DFT results

When PdSe2 [C2/c] is calculated with r²SCAN, the ΔE_f is -0.32 eV per atom.
We ran r²SCAN on MnCuSi2P4 [I-4] and found that its magnetic moment is 0.50 μ_B/atom.
We ran r²SCAN+U on FeTiO3 [P-1] and found that its calculated density is 4.74 g cm⁻³ and its energy above the convex hull of competing phases is -15 meV/atom. Experiment gives FeTiO3 (ilmenite, R-3) a density of 4.7 g/cm³.
We ran r²SCAN on CaLaO(O2)F [Cm] and found that its magnetic moment is 0.00 μ_B/atom.
When Mg3InN [Pm-3m] is calculated with r²SCAN, the atomic volume is 16.6 A^3/atom.
When BiPd4Te7 [R3] is calculated with r²SCAN, the ΔE_f is -0.31 eV per atom.
We ran HSE06 on ZnAlSiN3 [Cm] (temperature: 300, grain: 20) and found that its κ_ph at 300 K along the most thermally conductive direction, from the BTE at the HSE06 level is 82.55 W m-1 K-1, its HSE06-BTE average κ_lat at 300 K with no isotope scattering is 70.86 W m-1 K-1, its HSE06-BTE ratio of four-phonon to total scattering for heat-conducting modes at T = 300 K is 2.8 %, its phonon mean free path at 50% cumulative lattice thermal conductivity at 300 K (BTE, HSE06) is 514.6 nm, its lattice thermal conductivity along the a axis at 300 K from the Boltzmann transport equation with HSE06 is 61.04 W m-1 K-1 and its HSE06 phonon thermal conductivity in the b direction at 300 K from Boltzmann transport theory is 82.55 W m-1 K-1.
When Ge7Te8 [Fm-3m] is calculated with r²SCAN+rVV10, the ΔE_f is -0.01 eV per atom.
When Ti2Fe3Co3 [P-6m2] is calculated with r²SCAN, the ΔE_f is -0.03 eV per atom.
We ran HSE06 on Tb4Ga2O9 [P2_1/c] (remark: 4f levels left out) and found that its calculated smallest direct gap is 5.20 eV.
When Al6Sb4Te3 [Imm2] (temperature: 300) is calculated with r²SCAN+rVV10, the κ_L along c at 300 K (r2SCAN-BTE) is 2.19 W m-1 K-1.
We ran r²SCAN, from the optical spectrum on cubic perovskite BaBiO3 and found that its free-carrier plasma energy is 4.06 eV.
When Ac4Mg3Cd5Al8 [P-4m2] is calculated with r²SCAN, the ΔE_f is -0.36 eV per atom.
When PdCuGe [P-62m] is calculated with r²SCAN, the magnetic moment is 0.00 μ_B/atom.
We ran ensemble Monte Carlo (on r²SCAN's valleys corrected by HSE06) on BaPbSn2O6 [R3] (bands: hse06, direction: fastest, kelvin: 300, field: 100, length: 50) and found that its average electron transit velocity for the first 50 nm traveled in a 100 kV/cm field is 0.77 10⁷ cm/s and its electron drift mobility in the field direction from Monte Carlo simulation is 100 cm²/Vs.
We ran PBE0 on Lu2HfO5 [Cmcm] and found that its electronic dielectric constant is 3.41, its lowest zone-center optical phonon frequency is 77 1/cm and its highest zone-centre vibrational frequency including the LO shift is 781 1/cm.